Simulation summary

Q: What does PET-OMat-S (machine-learned potential) give for Ga substituting for Zn in Cu4Zn3 [R-3] (1 in 12)?
A: The substitution energy is -0.1 eV.